Simulation summary

- CaGeAs2 in I-42d: r2SCAN crystal density 4.246 g/cm^3, mean NN distance 2.549 Å, a-axis lattice constant 6.907 Å, unit-cell edge length c 8.610 Å, average distance from the Ca site to its 4 nearest neighbors 2.970 Å
- Pt5S3Se5Te2 in P3m1, -3% equibiaxial strain in (0001), other strain components zero: r2SCAN+rVV10 near-Fermi-level density of states (DOS, window half-width ≈ 0.4 eV) 0.244 states/eV per atom